Calculated properties

crystal  space group  theory  remark  formation energy per atom [eV per atom]  observed
rhombohedral Be4HgSSe4  R3m, No. 160  HSE06  -  -0.75  -
triclinic In2Cd3ZnP2N8  P1, No. 1  r2SCAN  -  -0.26  -
cubic SnSe2 (tin diselenide)  Fd-3m, No. 227  rVV10  -  -0.29  SnSe2 (P-3m1): formation enthalpy -125 kJ/mol (298 K)
AlB2-type TiB2  P6/mmm  MS2  doubtful: it includes the strain energy of another functional's geometry  -1.06  formation enthalpy -304.2 kJ/mol (298 K, nitrogen equilibrium measurements)